DFT results

a shorted capacitor of wurtzite Al0.67Sc0.33N (0001) between Ti-ended TiN(111) electrodes, 8 cation planes thick, ordered alloy with zigzag chains of the rarer cation, rock-salt TiN strained to fit the film, single domain, with 1/3 O added for each outermost cation at its top interface / spin-polarized r2SCAN+rVV10 on geometries relaxed without spin (remark: not checked against measurements; the electrode is strained by up to 5.6%; an interface reacted) / excess energy of the P↑ state over the P↓ state: -0.47 J/m^2
short-circuited metal-insulator-metal stack (metal: Mo(110), insulator: wurtzite Al₀.₆₇Sc₀.₃₃N(0001)), 8 cation planes thick, ordered alloy with zigzag chains of the rarer cation, bcc Mo strained to fit the film, single domain, with Y in place of all the outermost cations at its top interface / r2SCAN+rVV10 (remark: not checked against measurements; an interface reacted; an energy is sensitive to spin) / excess energy of the P↑ state over the P↓ state: 0.08 J/m^2
shorted capacitor of polar (Pca21) ZrO2 (001) on Ti-ended TiN(111) and under Mo(110), 8 cation planes thick, rock-salt TiN and bcc Mo strained to fit the film, abrupt single-domain model, polarization counted from cubic fluorite / spin-polarized r2SCAN+rVV10 on geometries relaxed without spin (remark: not checked against measurements) / excess energy of the P↑ state over the P↓ state: -0.69 J/m^2
shorted capacitor of wurtzite Al0.67Sc0.33N (0001) on Pt(111) and under Nb-ended NbN(111), 8 cation planes thick, ordered alloy with zigzag chains of the rarer cation, fcc Pt and rock-salt NbN strained to fit the film, abrupt single-domain model / RPBE on r2SCAN+rVV10 geometries (remark: not checked against measurements; the top electrode is strained by up to 5.0%) / excess energy of the P↑ state over the P↓ state: 2.64 J/m^2